A Lu-on-Sc substitution (14-fold site) in Mg5Sc3 (Cmmm) (substitution level 1/12) was studied in vdW-DF2 (remark: doubtful: it includes the strain energy of another functional's geometry), where its substitution energy E_sub equals 0.07 eV.
Mo substituting for W (site 2 of 2) in WIrRh2 (Amm2) (1 in 8) was studied in r²SCAN+SOC, where its substitution energy E_sub equals 0.04 eV.